{"compound": "isolated slab with 5 metal-atom layers built from bulk P42/nmc Hf0.5Zr0.5O2 in the (101) orientation", "system": "Miller indices referred to a 3.6 × 3.6 × 5.2 Å cell, alternating Hf and Zr planes, 3 NH3 adsorbed per 45 Å² cell on each surface", "method": "PBEsol on r2SCAN+rVV10 geometries", "remark": "not checked against measurements; the bare film is only metastable; it may have no barrier to the lower form; only metastable", "energy change from the bare film (per NH3 taken up, negative if favorable) [eV]": -0.927}